DFT results

## amorphous In-Ga-Zn-O (In:Ga:Zn = 3:1:2), Zn atom (bonded to 5 O; to 4 O without the defect; 1.85 Å from the defect) at an O vacancy (charge +2; the missing O was bonded to 3 In and 1 Zn; nearest metals Zn at 1.9 Å, In at 1.9 Å, In at 2.6 Å, In at 2.9 Å and In at 3.0 Å)
LAK on r2SCAN geometries results
remark: such values missed their lab check; a learned potential made the glass
quadrupole coupling C_Q of ⁶⁷Zn: 25.7 MHz

## freestanding Hf0.5Zr0.5O2 membrane with (100) faces and 4 cation layers, derived from the polar oIII polymorph (Pca2_1), P ∥ c, alt. Hf/Zr planes, O swapped for 2 F on both sides, 2× per side per 26 Å²
one-shot HSE06 on r2SCAN+rVV10 orbitals and geometries results
remark: not checked against measurements; the k-mesh can miss a band edge
ionisation energy (polarization's positive face): 10.36 eV
ionisation energy (polarization's negative face): 10.39 eV
electron affinity (polarization's positive face): 4.43 eV
electron affinity (polarization's negative face): 4.46 eV
calculated band gap (counting any surface states): 5.93 eV

## gas-phase dissociative electron attachment e⁻ + 4-ClC6H4NH2 → C6H6N (SMILES Nc1cc[c]cc1) + Cl⁻, parent molecule: 4-chloroaniline
r2SCAN-D4//ωB97X-D3(BJ) results
remark: not checked against measurements
thermochemical threshold energy at 0 K: 0.49 eV

## gaseous WCl5(OEt)⁻, doublet, anion of: pentachloro(ethoxo)tungsten
ωB97X-D3(BJ) results
zero-point energy: 2.105 eV

## twin boundary parallel to (311) in β-phase Ga2O3
r²SCAN results
remark: a lower structure may exist
radius of the largest interstitial hole, to the nearest nucleus: 2.03 Å

## gaseous GeH3I, name: iodogermane
ωB97M-V without VV10//ωB97X-D3(BJ) results
remark: not checked against measurements
mean static electronic polarizability: 10.1 Å³

## TiO2 in the rutile structure with Ti partially replaced by Al and Ta (1 and 1, respectively, in 8 formula units), most stable structure found, P1 symmetry, monodomain (101) film epitaxially constrained to SnO2, axes referred to ideal rutile, evaluated at fixed strain and 0 K
LDA results
remark: the same calculation in r2SCAN+rVV10 missed its lab check; for one orientation of the dopants; undoped rutile TiO2 comes out much too soft
lowest principal static permittivity: 70.2
middle principal static permittivity: 127
highest principal static permittivity: 142

## OH/Mo3Si(110) adlayer system with Si termination, 1.35 nm² of surface per periodic cell
optB88-vdW//rev-vdW-DF2 results
remark: not checked against measurements; the surface itself rearranges
mean formation energy per adsorbate (11.8 per nm², against H2O(g) and H2(g)): -0.93 eV
mean formation energy per adsorbate (14.8 per nm², against H2O(g) and H2(g)): -0.83 eV
mean formation energy per adsorbate (20.7 per nm², against H2O(g) and H2(g)): -0.66 eV

## gas-phase dissociative ionization e⁻ + PH2(OiPr) → PH(OiPr) + H⁺ + 2 e⁻
r2SCAN-D4//ωB97X-D3(BJ) results
remark: not checked against measurements
thermochemical threshold energy at 0 K: 16.72 eV

## an adlayer of cod on Rh(211), 1.07 nm² cell, cod: 1,5-cyclooctadiene
optB88-vdW//rev-vdW-DF2 results
remark: not checked against measurements; a forced packing, past saturation
mean adsorption energy per adsorbate (negative if bound) (3.7 per nm²): -1.00 eV

## Hf in P63/mmc, no. 194, Mg replacing Hf at the I_2 fault, (0001) plane,
PBEsol on r2SCAN geometries results
remark: not checked against measurements
segregation energy (on the site nearest the fault plane, negative if bound): -0.143 eV

## wurtzite AlN in P63mc, N on Al's site, net spin 2 μB at charge -2 and 1 μB at charge -3, in a metastable form at charge -3
DD-r2SCAN results
remark: such barriers missed their lab check, and real ones can be far lower
classical capture barrier from the configuration-coordinate curves (electron capture at charge -2): 0.03 eV
Marcus capture barrier (electron capture at charge -2): 0.03 eV
Marcus capture barrier (hole capture at charge -3): 1.61 eV